DFT results

r2SCAN gives B2 AuCd in Pm-3m a magnetic moment of 0.00 μ_B/atom.

r2SCAN+U predicts that Zn3CoO4 in #31 has a magnetic moment of 0.00 μ_B/atom.

r2SCAN+rVV10 predicts that CrSi2-type tantalum digermanide has a magnetic moment of 0.00 μ_B/atom.

HSE06 predicts that CuGaGeS4 in #82 has a magnetic moment of 0.00 μ_B/atom.

r2SCAN gives NiHf7O16 in C2/c a magnetic moment of 0.00 μ_B/atom.

r2SCAN predicts that HfNi4Cu in #216 has a magnetic moment of 0.00 μ_B/atom.

r2SCAN predicts that Ti3Ag4C2 in #164 has a magnetic moment of 0.00 μ_B/atom.

r2SCAN gives TiIrSi in #216 a magnetic moment of 0.31 μ_B/atom.

PBEsol gives CsY3Ge5 in #63 a magnetic moment of 0.00 μ_B/atom.

HSE06+D3 gives Mg3Sc2Al8Te8S10 in #164 a magnetic moment of 0.00 μ_B/atom.

r2SCAN predicts that YCuMg3S5 in #63 has a magnetic moment of 0.00 μ_B/atom.

r2SCAN+U predicts that GeV2O6 in #136 has a magnetic moment of 0.00 μ_B/atom.

r2SCAN predicts that Ti2TaSi2 in #127 has a magnetic moment of 0.00 μ_B/atom.

r2SCAN gives Ti23N30 in #12 a magnetic moment of 0.00 μ_B/atom.

r2SCAN predicts that Al5Ge in Cmmm has a magnetic moment of 0.00 μ_B/atom.

r2SCAN+rVV10 gives Ba5O4F2 in P-3m1 a magnetic moment of 0.00 μ_B/atom.

r2SCAN gives CsTh2Sb3 in #164 a magnetic moment of 0.00 μ_B/atom.

r2SCANh gives KBa7MgAl12SbO24 in #160 a magnetic moment of 0.00 μ_B/atom.

r2SCAN+rVV10 gives CuBTe2 in Pna21 a magnetic moment of 0.00 μ_B/atom.

r2SCAN+rVV10 predicts that ordered In2Se2.5S0.5 in #12 has a magnetic moment of 0.00 μ_B/atom.

r2SCAN predicts that Zr25Pd27Sn26 in #146 (remark: the magnetic order is undecided) has a magnetic moment of 0.00 μ_B/atom.

r2SCAN+U gives Sc3IrMo4O16 in #71 a magnetic moment of 0.00 μ_B/atom.

r2SCAN predicts that MnRuIrSn in #131 has a magnetic moment of 0.00 μ_B/atom.

LDA gives Ta7Si5As6S in P-4m2 a magnetic moment of 0.00 μ_B/atom.